First-principles data

monoclinic NaCdInS₃ in No. 8; GGA-PBEsol; E_form -0.75 eV/atom
orthorhombic InAu₂Bi in No. 38; r²SCAN; E_form -0.11 eV/atom
Pt6SnPb in Fm-3m, 1 + 1 superlattice; HSE06 (remark: doubtful: it includes the strain energy of another functional's geometry); E_form -0.41 eV/atom
tetragonal MnPtNi₂ in No. 119; OFR2 (remark: not the ground state; doubtful: it includes the strain energy of another functional's geometry); E_form -0.19 eV/atom
cubic FeCoPt₆ in No. 225, (1,1) superlattice; rVV10; E_form -0.10 eV/atom
trigonal YLuTa₂N₄ in No. 164, (3,3) superlattice; r²SCAN; E_form -1.71 eV/atom
tetragonal CeZrS₄ in No. 129, (2,2) superlattice; MS-PBEl; E_form -1.50 eV/atom
trigonal Ga₂B₂P₃Sb in No. 156; r²SCAN; E_form -0.04 eV/atom
triclinic Y₄PdAuPb₂ in No. 2, (2,2) superlattice; GGA-PBEsol; E_form -0.73 eV/atom
HfNbSe2Te2 in P3m1; HSE06 (remark: doubtful: it includes the strain energy of another functional's geometry); E_form -0.95 eV/atom
orthorhombic Pd₂NiPtSi₂ in No. 25, (3,3) superlattice; N12; E_form -0.78 eV/atom
orthorhombic La₂Pd₂Ga₄SiGe in No. 31, (2,2) superlattice; SevenNet-0 (machine-learned potential) (remark: doubtful: the cells may differ in a second way, such as a distortion that only some of them made, so their differences needn't come from the stated change); E_form -0.72 eV/atom